## rhombohedral Ge7Si3 in R3m, rhombohedral
PBE results
lattice parameter a: 4.012 Å
c lattice constant: 49.09 Å
volumetric mass density: 4.314 g/cm3
avg. NN distance r_NN: 2.436 Å
shortest bond length from Ge to its first coordination sphere: 2.433 Å
longest Ge–neighbour distance in the first coordination sphere: 2.496 Å

## SnGeSi2O8 in Imm2
PBEsol results
volume per atom: 9.4 A^3/atom

## orthorhombic C5Ge2Si5 in Pmm2, orthorhombic
PBEsol results
computed electronic band gap: 0.00 eV

## TaHf4C2N3 in R-3m, +2.4% biaxial strain in the (0001) plane, other dimensions held
TPSS results
DOS near E_F (about ±0.2 eV): 0.288 states/eV per atom